DFT results

In-Zn-O in the amorphous phase (In:Zn at. ratio 2:1), In atom (bonded to 5 O; 3.28 Å from the defect) at interstitial H (charge +1; as a hydroxyl; nearest metals Zn at 2.4 Å, In at 2.5 Å, Zn at 2.5 Å, In at 2.9 Å and Zn at 3.1 Å)
functional: r2SCAN
remark: such values missed their lab check, which had only other elements; a learned potential made the glass
indium-115 quadrupolar coupling C_Q: 150 MHz
quadrupole asymmetry parameter η: 0.66

In-Ga-O in the amorphous phase (In:Ga at. ratio 2:1), In atom (bonded to 6 O; 2.82 Å from the defect) at interstitial H (charge +1; as a hydroxyl; nearest metals In at 2.5 Å, In at 2.7 Å, In at 2.7 Å, In at 2.8 Å and In at 2.9 Å)
functional: LAK on r²SCAN geometries
remark: such values missed their lab check, which had only other elements; a learned potential made the glass
indium-115 quadrupolar coupling C_Q: 200 MHz